Calculated properties

DFT-PBEsol predicts that Ta2NbWRu2 (Cmmm) (remark: without LO-TO splitting) has a highest Γ-point phonon frequency of 241 cm-1.

PET-OMat-S (machine-learned potential) predicts that Sc2ZnAl3 (R-3m) (+0.75% biaxial strain in the (0001) plane) (remark: without LO-TO splitting) has a highest Γ-point phonon frequency of 423 cm-1.

HSE06+D3 gives 3R-gallium monoselenide (-1% uniaxial strain along [1-100]) (remark: without LO-TO splitting) a highest Γ-point phonon frequency of 313 cm-1. When unstrained GaSe (γ, R3m) is measured, the highest zone-centre phonon is 307.4 cm⁻¹ (single crystal, 298 K, A1 mode, Raman scattering).

HSE12s gives In2PSb (C2/m) (remark: without LO-TO splitting) a highest Γ-point phonon frequency of 183 cm-1.

DFT-r2SCAN predicts that RuGe (Pm-3m) (remark: without LO-TO splitting) has a highest Γ-point phonon frequency of 163 cm-1.

PET-OMAD-S (machine-learned potential) gives MgGeSe2 (P-3m1) (remark: without LO-TO splitting) a highest Γ-point phonon frequency of 270 cm-1.

DFT-PBEsol predicts that TaNb3Mo4 (Pmmm) (+0.8% uniaxial strain along [010]) (remark: without LO-TO splitting) has a highest Γ-point phonon frequency of 256 cm-1.

DFT-r2SCAN gives SrZn2TeO6 (R-3) (remark: without LO-TO splitting) a highest Γ-point phonon frequency of 685 cm-1.

PET-OMat-S (machine-learned potential) predicts that Ti2WNi (P4/mmm) (remark: without LO-TO splitting) has a highest Γ-point phonon frequency of 297 cm-1.

PET-OMAD-S (machine-learned potential) predicts that Zn3SnTe4 (I-42m) (remark: without LO-TO splitting) has a highest Γ-point phonon frequency of 188 cm-1.

PET-OMat-S (machine-learned potential) gives NbZn2Ga (P4/mmm) (-1.5% uniaxial strain along [100]) (remark: without LO-TO splitting) a highest Γ-point phonon frequency of 243 cm-1.

DFT (LDA) gives In2AlPSb2 (Cm) (remark: without LO-TO splitting) a highest Γ-point phonon frequency of 411 cm-1.